Computed values

clean Ru(0001) surface versus an a-HfO2 surface with 6.7 OH groups per nm², initial uptake of (cyclopentadienyl)tris(dimethylamido)hafnium after the inhibitor iodoethane (100 Pa; a full layer wherever it stays), p_precursor = 10 Pa / transition-state theory on optB88-vdW//r2SCAN+rVV10 (no better than guessing on published processes) (remark: r2SCAN+rVV10 missed its lab check on sticking probabilities; first steps on ideal surfaces, not a film's selectivity; one patch of a glass that a learned potential made; this approach missed its lab check on selectivity; uptake on HfO2 is rough; uptake on Ru(0001) may be too high) / log10 of the uptake rate on Ru(0001) over that on HfO2 (150 °C): -1.6 / log10 of the uptake rate on Ru(0001) over that on HfO2 (250 °C): -1.3